Calculated properties

Within DFT (PBEsol), a neutral fluorine interstitial in α-chromia (supercell size: 40 atoms) is found to have a net spin moment of the cell of 1 μB and a largest spin moment on one atom of 2.588 μB.
Ge substituting for Al in InAlSb2 [P3m1] (under -1% of biaxial strain in the (0001) plane, 1 in 9) was studied in DFT (PBE) (remark: doubtful), where its net spin moment of the cell equals 0.200 μB and its largest spin moment on one atom equals 0.039 μB.